Computed values

| Compound | Space group | System | Method | Result |
|---|---|---|---|---|
| Co2SnGe2 | P-3m1, no. 164 | on the lattice of Co2GaGe2 | PBEsol | density of states within about 0.2 eV of the Fermi level 0.458 states/eV per atom; Drude plasma energy (mean over directions) 3.368 eV; Drude plasma energy (in the basal plane) 3.480 eV; Drude plasma energy (along c) 3.132 eV; resistivity times mean free path, ρλ (mean over directions) 18.02 10⁻¹⁶ Ω m²; resistivity times mean free path, ρλ (in the basal plane) 17.91 10⁻¹⁶ Ω m² |
| ZnAsS3 | C2/m | - | HSE06+D3 | volume 21.1 Å³/atom |
| Ta2WTi | Fm-3m, no. 225 | on the lattice of Ta2WRu | PBEsol | density of states within about 0.2 eV of the Fermi level 1.347 states/eV per atom; Drude plasma energy (mean over directions) 8.223 eV; resistivity times mean free path, ρλ (mean over directions) 4.134 10⁻¹⁶ Ω m² |
| VRu2Si | P4/mmm, no. 123 | - | r2SCAN | elastic Debye temperature 536.7 K |